Calculated properties

compound	system	method	remark	O 1s XPS binding energy shift (initial-state approximation) referenced to the mean of all O sites in the defect-free film [eV]	initial-state O 1s core-level shift (CLS) from the same atom's binding energy in the pristine structure [eV]
InGaZnO<sub>4</sub> with an amorphous structure	O atom (bonded to 1 In, 1 Ga and 2 Zn; 3.16 Å from the defect) at an O vacancy holding one H (charge -1; as H on metal; the missing O was bonded to 1 Ga and 2 Zn; nearest metals Ga at 1.8 Å, Zn at 2.1 Å, In at 2.5 Å, Zn at 3.0 Å and Zn at 3.4 Å)	r²SCAN	not checked against measurements; a learned potential made the glass; metals trap two of the electrons, and in HSE06 such forms are almost never as stable as charge +1; includes a lasting rearrangement of the glass; without the cell's charged background, about 0.2 eV higher per unit of positive charge; with the core hole its sign may differ	0.68	0.49